First-principles data

## amorphous In-Ga-Zn oxide (In:Ga:Zn = 1:1:2), O atom (of a hydroxyl; neighbours Ga at 1.85 Å (which has 4 O), In at 2.16 Å (5 O); H at 0.990 Å; 0.99 Å from the defect) at interstitial H (charge +1; as a hydroxyl; nearest metals Ga at 2.4 Å, Ga at 2.6 Å, In at 2.8 Å, Zn at 3.1 Å and In at 3.3 Å)
LAK on r²SCAN geometries results
remark: such values missed their lab check; a learned potential made the glass
quadrupole coupling C_Q of ¹⁷O: 7.35 MHz
field-gradient asymmetry η: 0.63